First-principles data

ordered FeGe<sub>0.5</sub>Si<sub>0.5</sub> (#123), Ne at an interstitial site (Ne<sub>i</sub>) by DFT (r2SCAN) (remark: with one Fe atom pushed out of its site) → volume that one added Ne atom takes up 67.8 Å³
Ta-Ru compound TaRu<sub>3</sub> (#187), Ne at an interstitial site (Ne<sub>i</sub>) by DFT (r2SCAN) → volume that one added Ne atom takes up 18.5 Å³, change of the cell's net moment with one Ne atom added 0.00 μB